Calculated properties

Compound  Symmetry  Theory  Remark  Result
RbYbO₂  R-3m  DFT-r2SCAN  -  theoretical E_g (direct) 0.89 eV; theoretical electronic band gap E_g with SOC included 0.39 eV
indium monofluoride  P4/nmm  r2SCAN+rVV10  has imaginary modes; may be too low, without LO-TO splitting  high-frequency edge of the phonon DOS 289 cm⁻¹